NaLiPbBr$_4$ (No. 74) by r2SCAN+rVV10 => mean electron effective mass 0.62 m_e
Y$_4$Ni$_3$In$_{16}$ (No. 123) by r2SCAN => formation energy -0.41 eV/atom
Sr$_2$CeThP$_4$ (No. 10) by r2SCAN+rVV10 => elastic constant (C46) 15.4 GPa
Cu2ZrTe2Se (C2/m) by r2SCAN => elastic constant (C44) 19.6 GPa, elastic constant (C55) 24.4 GPa, elastic constant (C66) 19.4 GPa, elastic constant (C15) 10.7 GPa, elastic constant (C25) 5.5 GPa, elastic constant (C35) 6.9 GPa
LaMg$_3$Pd (No. 11) by r2SCAN => mean Bader charge (La) 1.21 e, mean Bader charge (Mg) 0.59 e, mean Bader charge (Pd) -2.98 e
Fe$_2$RhPt$_5$ (No. 55) by r2SCAN => nearest neighbours (Fe–Pt) 2.70 Å, nearest neighbours (Fe–Rh) 2.71 Å, nearest neighbours (Pt–Pt) 2.73 Å
KGaNpO5 (C2/c) by r2SCAN => formation energy -2.56 eV/atom
Ta$_{15}$W (No. 221) by r2SCAN => bulk modulus 208 GPa